Computed values

BAs (F-43m) with Sn on 1.56% of the B sites (5.7×10²⁰ cm⁻³), periodic array of neutral dopants, at the undoped r2SCAN lattice, no spin-orbit coupling by HSE06 on r2SCAN geometries (remark: not checked against measurements) => band velocity relative to the undoped band's (corrected for the array's band folding, at the Fermi surface) 0.99, spectral weight kept by the unfolded band (at the Fermi surface) 81 %, share of the band on Sn (at the Fermi surface) 5.5 %, share of the band on the replaced atom before doping (at the Fermi surface) 0.7 %
slab of Ge(110) whose top-layer atoms are each capped with one H, etch step (*Ge)(*GeH)2Ge• + CF4(g) → (*Ge)(*GeH)2GeF + CF3(g) (the dangling bond taking F from CF4), 1.36 nm² cell by r2SCAN+rVV10 => zero-point correction to the activation barrier (from the adsorbed state) -0.08 eV, zero-point correction to the transition-state energy (relative to the separated reactants) -0.07 eV, zero-point correction to the adsorption energy before reaction 0.01 eV, zero-point correction to the reaction energy (from the separated reactants to the separated products) -0.07 eV